Calculated properties

## antiperovskite Nd₃SnN (Pm3̄m)
r2SCAN+rVV10 results
rigidity modulus: 55.7 GPa
Young's modulus: 138 GPa
transverse contraction ratio: 0.24
theoretical density: 7.59 g/cm^3
modulus of hydrostatic compression: 87.6 GPa
universal anisotropy: 0.12